Calculated properties

Compound	Space group	Method	Nearest-neighbour bond length d(C–H) [Å]	Closest C–C contact distance [Å]	Nearest-neighbour bond length d(C–S) [Å]	Nearest-neighbour bond length d(Ti–C) [Å]
C16H22STi	P-1, triclinic	r2SCAN+rVV10	1.08	1.39	1.79	2.09